InGaS2 (space group Pmn21), neutral Ga vacancy, 32-atom cell / DFT-PBEsol (remark: doubtful) / total spin moment m$_s$ of the cell 0.096 μB / maximum local spin moment 0.016 μB
ScInGaN$_3$ (11$\bar{2}$0) (space group P3m1, no. 156), slab thickness = 9.5 Å / DFT-PBEsol / average nearest-neighbor distance ⟨d$_{NN}$⟩ 2.059 angstrom / distance between the top and bottom atomic planes of the slab 8.263 angstrom / closest atom–atom distance 1.917 angstrom
ordered Sr$_{0.25}$Ca$_{0.75}$O (space group C2/m, no. 12) / DFT-PBEsol / closest atom–atom distance 2.356 angstrom
Al$_2$O$_3$ (11$\bar{2}$0) (space group R3m, no. 160), slab thickness = 6.1 Å / HSE06@PBE / calculated band gap 5.65 eV; vs experimental value: bulk Al2O3 (phase not stated): band gap = 8.7 eV
Mn2Fe3 (space group C2/m), (100) surface, 10.4 Å film / SevenNet-0 (machine-learned potential) / surface energy 2.03 J/m²
HfTe$_2$ (space group P$\bar{3}$m1, no. 164) / PBE+D3(BJ) / unit-cell edge length a 3.877 angstrom / c 6.563 angstrom; vs experimental value: a = 3.95, c = 6.69 Å (1T)
zinc-blende GaAs (space group F-43m), (110) surface, 22.4 Å film / DFT-PBEsol / conduction band minimum below the vacuum level 4.41 eV; vs experimental value: electron affinity = 4.07 eV (single crystal, (110) face, photoelectric threshold minus gap)
SnGe (space group R-3m), (0001) surface, 21.2 Å film, hydrogen-capped / PBE+D3(BJ) (remark: doubtful) / density of electronic states g(E) within roughly 0.2 eV on either side of the Fermi level 0.022 states/eV per atom